First-principles data

amorphous Hf₀.₆₈Te₀.₃₂O₂ by DFT (r2SCAN) (remark: a learned potential made the glass) => static dielectric constant 16.784
amorphous Hf₀.₅₃Ta₀.₂₆Si₀.₁₂Ti₀.₀₉O₂.₁₃ by DFT (r2SCAN) (remark: a learned potential made the glass) => static dielectric constant 16.402
amorphous Zr47La28Y25 oxide by DFT (r2SCAN) (remark: a learned potential made the glass) => static dielectric constant 23.180
amorphous Ge44Sb25Se31 by DFT (r2SCAN) (remark: a learned potential made the glass) => static dielectric constant 24.405
amorphous SiH (mass density 1.691 g cm⁻³) by DFT (r2SCAN) (remark: a learned potential made the glass) => static dielectric constant 7.784
amorphous Ge36As28Te26S10 by DFT (r2SCAN) (remark: a learned potential made the glass) => static dielectric constant 21.126
amorphous silicon boron zirconium oxynitride (B/(Si+B+Zr) = 0.35, Zr/(Si+B+Zr) = 0.11, N/(N+O) = 0.11) by DFT (r2SCAN) (remark: a learned potential made the glass) => static dielectric constant 5.456
amorphous B₀.₅₆Ca₀.₃₈Al₀.₀₆O₁.₃₁ by DFT (r2SCAN) (remark: a learned potential made the glass) => static dielectric constant 8.877
amorphous Si₀.₅₁Sr₀.₃₄Al₀.₁₅O₁.₅₈ by DFT (r2SCAN) (remark: a learned potential made the glass) => static dielectric constant 8.368
amorphous Zn₀.₄₁In₀.₂₈Sn₀.₂₄W₀.₀₇O₁.₅₂ by DFT (r2SCAN) (remark: a learned potential made the glass) => static dielectric constant 17.187
amorphous hafnium silicon oxynitride (Si/(Hf+Si) = 0.29, N/(N+O) = 0.43) by DFT (r2SCAN) (remark: a learned potential made the glass) => static dielectric constant 17.458
amorphous Al₀.₅₈Zr₀.₄₂O₁.₇₁ by DFT (r2SCAN) (remark: a learned potential made the glass) => static dielectric constant 14.955